DFT results

r2SCAN+SOC predicts that a neutral La vacancy defect (Vac_La) in La2NbIr4Ge3 (P-4m2) (30-atom supercell) has an average DOS within approximately ±0.4 eV of the Fermi level of 0.573 states/eV per atom.
r2SCAN-L gives a neutral N vacancy defect (Vac_N) in Zr6CN (P-31c) (32-atom supercell) an average DOS within approximately ±0.4 eV of the Fermi level of 0.921 states/eV per atom.
TASK gives Pd substituting for Cu (next to 8 Cu and 4 Pt) in Pt2AuCu5 (I4/mmm) (1 in 20) an average DOS within approximately ±0.4 eV of the Fermi level of 0.375 states/eV per atom.
DFT-PBEsol gives a substitutional Lu impurity at the Nb site (Lu_Nb) (12-fold site) in Nb5Se4 (I4/m) (substitution level 1/15) an average DOS within approximately ±0.4 eV of the Fermi level of 0.573 states/eV per atom.
DFT-HSE06 predicts that L12 Ni3Ge (Pm-3m) (remark: doubtful: the average over energy may be far from the value at the Fermi level itself, and can even change the other way) has an average DOS within approximately ±0.4 eV of the Fermi level of 0.436 states/eV per atom.
HLE17 predicts that Mo substituting for Bi in Pt2Bi3Te (P-3) (1 in 18) has an average DOS within approximately ±0.4 eV of the Fermi level of 0.519 states/eV per atom.
DFT-r2SCAN gives Zr2O (P-3m1) an average DOS within approximately ±0.4 eV of the Fermi level of 0.313 states/eV per atom.
DFT-HSE06 gives Sc2CuSi3 (Fmmm) an average DOS within approximately ±0.4 eV of the Fermi level of 0.259 states/eV per atom.
DFT-r2SCAN predicts that a substitutional Mo impurity at the Cr site (Mo_Cr) in Cr2InS4 (I41/amd) (substitution level 1/8) has an average DOS within approximately ±0.4 eV of the Fermi level of 0.366 states/eV per atom, a spin polarisation in the vicinity of the Fermi level of 60.76 %, a net spin magnetic moment per cell of 26.37 μB and a maximum local spin moment of 3.251 μB.
r2SCAN+rVV10 predicts that a substitutional Bi impurity at the Se site (Bi_Se) (site 1 of 4) in NbWSe2Te2 (Cm) (Bi doping level: 25%) (remark: doubtful: the average over energy may be far from the value at the Fermi level itself, and can even change the other way) has an average DOS within approximately ±0.4 eV of the Fermi level of 0.580 states/eV per atom.
r2SCAN+D3(BJ) gives a neutral vanadium-on-Mo antisite defect (next to 6 S) in Mo3VS6Se2 (Cm) (24-atom supercell) an average DOS within approximately ±0.4 eV of the Fermi level of 0.269 states/eV per atom, a spin polarisation in the vicinity of the Fermi level of -27.02 %, a net spin magnetic moment per cell of 2.22 μB and a maximum local spin moment of 0.737 μB.
optB88-vdW predicts that Ti6IrPd (Pm-3) has an average DOS within approximately ±0.4 eV of the Fermi level of 1.395 states/eV per atom.
DFT-PBEsol gives a neutral C vacancy defect (Vac_C) (site 2 of 2) in Nb5C4N (R-3m) (40-atom supercell) an average DOS within approximately ±0.4 eV of the Fermi level of 0.386 states/eV per atom.
DFT-r2SCAN predicts that a neutral Ni-on-Cu antisite defect (Ni_Cu) in Ru2Ni3CuAl6 (P4mm) (48-atom supercell) has an average DOS within approximately ±0.4 eV of the Fermi level of 0.421 states/eV per atom.
DFT-r2SCAN gives NbMoCo5Al (Amm2) an average DOS within approximately ±0.4 eV of the Fermi level of 0.818 states/eV per atom.
SG4 predicts that Sr2Pd4SnGe3 (P-4m2) has an average DOS within approximately ±0.4 eV of the Fermi level of 0.506 states/eV per atom.